Computed values

formula  case  method  remark  result
methylated amorphous SiO2 with 2.8 Si-CH3/nm² and 1.4 OH/nm² (model of SiOCH)  reaction O-H* + Hf(NMe2)4 → O-Hf(NMe2)3* + HNMe2 (Hf(NMe2)4 = tetrakis(dimethylamido)hafnium) at a full inhibitor layer of (dimethylamino)trimethylsilane (bound by SiMe3(NMe2) + H* → SiC3H9* + C2H7N; 0.7 per nm²), 1.45 nm² cell, gas at 10 Pa  transition-state theory on HSE06-D3(BJ)//r2SCAN+rVV10  not checked against measurements; from a constrained structure, not a true saddle; one patch of a glass that a learned potential made; the slab may have a lower form; the top may be a constrained point on the way into the layer; with estimated vibrations  Arrhenius parameter E_a for the rate constant from the adsorbed state at 250 °C 0.62 eV; base-10 logarithm of the unimolecular rate constant from the adsorbed state in s⁻¹ at 250 °C 3.9; base-10 logarithm of the reverse rate coefficient in s⁻¹ at 250 °C -0.3; log10 of the reactive uptake coefficient at 250 °C -7.1
amorphous Al2O3 with 7.2 OH per nm²  reaction O-H* + HfCl4 → O-HfCl3* + HCl at a full inhibitor layer of bis(dimethylamino)dimethylsilane (bound by SiMe2(NMe2)2 + H* → SiC4H12N* + C2H7N; 1.8 per nm²), less one molecule per cell,, 1.11 nm² cell, gas at 10 Pa  transition-state theory on rev-vdW-DF2//r2SCAN+rVV10  not checked against measurements; one patch of a glass that a learned potential made; the slab has a lower form; with estimated vibrations  Arrhenius parameter E_a for the rate constant from the adsorbed state at 250 °C 0.93 eV; base-10 logarithm of the unimolecular rate constant from the adsorbed state in s⁻¹ at 250 °C 4.1; base-10 logarithm of the reverse rate coefficient in s⁻¹ at 250 °C 11.7; log10 of the reactive uptake coefficient at 250 °C 0.0
amorphous HfO2 with 6.7 OH per nm²  reaction O-H* + Hf(NMe2)4 → O-Hf(NMe2)3* + HNMe2 (Hf(NMe2)4 = tetrakis(dimethylamido)hafnium) at a full inhibitor layer of 1,2,4-triazole (bound by triazole + OH* → C2H2N3* + H2O; 4.2 per nm²), less one molecule per cell,, 1.19 nm² cell, gas at 10 Pa  transition-state theory on r2SCAN+rVV10  not checked against measurements; from a constrained structure, not a true saddle; one patch of a glass that a learned potential made; the top may be a constrained point on the way into the layer; with estimated vibrations  Arrhenius parameter E_a for the rate constant from the adsorbed state at 250 °C 0.53 eV; log10 of the frequency factor for reaction of the adsorbed molecule in s⁻¹ at 250 °C 13.1; base-10 logarithm of the unimolecular rate constant from the adsorbed state in s⁻¹ at 250 °C 7.9; base-10 logarithm of the reverse rate coefficient in s⁻¹ at 250 °C 3.8; log10 of the reactive uptake coefficient at 250 °C -6.9
amorphous Si3N4, surface groups: 4.3 NH2/nm² + 4.3 NH/nm²  reaction NH2* + Hhfac → hfac* + NH3 (Hhfac = hexafluoroacetylacetone (enol)), 1.16 nm² cell, gas at 10 Pa  transition-state theory on optB88-vdW//r2SCAN+rVV10  r2SCAN+rVV10 missed its lab check on sticking probabilities; a lower path may exist; its edge-sharing tetrahedra may be unusually reactive; one patch of a glass that a learned potential made; the slab has a lower form  Arrhenius parameter E_a for the rate constant from the adsorbed state at 250 °C 0.79 eV; base-10 logarithm of the unimolecular rate constant from the adsorbed state in s⁻¹ at 250 °C 5.2; base-10 logarithm of the reverse rate coefficient in s⁻¹ at 250 °C 4.5; log10 of the reactive uptake coefficient at 250 °C -4.6
clean (100)-oriented TiN surface  reaction RuO4 → RuO3* + O* at a full inhibitor layer of acetylacetone (enol) (bound by Hacac → C5H7O2* + ½ H2; 3.4 per nm²), 1.78 nm² cell, gas at 10 Pa  transition-state theory on rev-vdW-DF2//r2SCAN+rVV10  not checked against measurements; each molecule is taken to wait as the bound ion; from a constrained structure, not a true saddle; its electronic state is in doubt; the adsorbed precursor is ionized, so this holds only at about one per cell; the rate leaves out the wait in a deeper state, so may be far too fast; the top may be a constrained point on the way into the layer; with estimated vibrations  Arrhenius parameter E_a for the rate constant from the adsorbed state at 250 °C 1.14 eV; base-10 logarithm of the unimolecular rate constant from the adsorbed state in s⁻¹ at 250 °C 1.1
bare Ru(0001) slab  reaction Hf(NMe2)4 → C8H23HfN4* + H* (by C-H scission; Hf(NMe2)4 = tetrakis(dimethylamido)hafnium) at a full inhibitor layer of methanesulfonic acid (bound by MeSO3H → CH3SO3* + ½ H2; 5.7 per nm²), 1.57 nm² cell, gas at 10 Pa  transition-state theory on optB88-vdW//r2SCAN+rVV10  not checked against measurements; an inhibitor lifts off the surface, over an unknown barrier; includes a rearrangement of the surface; the inhibitors move aside, over an unknown barrier; with estimated vibrations  Arrhenius parameter E_a for the rate constant from the adsorbed state at 250 °C 0.48 eV; base-10 logarithm of the unimolecular rate constant from the adsorbed state in s⁻¹ at 250 °C 4.0; log10 of the reactive uptake coefficient at 250 °C -7.9
bare Cu(111) slab  reaction toluidine → C7H8N* + H* (by C-H scission; toluidine = p-toluidine), 0.88 nm² cell, gas at 10 Pa  transition-state theory on optB88-vdW//r2SCAN+rVV10  r2SCAN+rVV10 missed its lab check on sticking probabilities  Arrhenius parameter E_a for the rate constant from the adsorbed state at 250 °C 1.39 eV; base-10 logarithm of the unimolecular rate constant from the adsorbed state in s⁻¹ at 250 °C -0.5; base-10 logarithm of the reverse rate coefficient in s⁻¹ at 250 °C 8.4; log10 of the reactive uptake coefficient at 250 °C -8.7
bare W(110) slab  reaction Hf(MeCp)2Me(OMe) → C14H19HfO* + H* (by C-H scission; Hf(MeCp)2Me(OMe) = methoxo(methyl)bis(methylcyclopentadienyl)hafnium) at a full inhibitor layer of bis(dimethylamino)dimethylsilane (bound by SiMe2(NMe2)2 → SiC4H12N* + C2H6N*; 1.3 per nm²), 1.48 nm² cell, gas at 10 Pa  transition-state theory on rev-vdW-DF2//r2SCAN+rVV10  not checked against measurements; the inhibitors move aside, over an unknown barrier; with estimated vibrations  Arrhenius parameter E_a for the rate constant from the adsorbed state at 250 °C 1.06 eV; base-10 logarithm of the unimolecular rate constant from the adsorbed state in s⁻¹ at 250 °C 0.5; base-10 logarithm of the reverse rate coefficient in s⁻¹ at 250 °C 4.5; log10 of the reactive uptake coefficient at 250 °C -12.8
bare Mo(110)  reaction [C6H5N]H* + GaCl3 → [C6H5N]GaCl2* + HCl at a full inhibitor layer of aniline (bound by aniline → C6H6N* + ½ H2; 2.6 per nm²), 1.54 nm² cell, gas at 10 Pa  transition-state theory on r2SCAN+rVV10  not checked against measurements; from a constrained structure, not a true saddle; the true top may be higher; with estimated vibrations  Arrhenius parameter E_a for the rate constant from the adsorbed state at 250 °C 2.05 eV; log10 of the frequency factor for reaction of the adsorbed molecule in s⁻¹ at 250 °C 13.1; base-10 logarithm of the unimolecular rate constant from the adsorbed state in s⁻¹ at 250 °C -6.6; log10 of the reactive uptake coefficient at 250 °C -9.9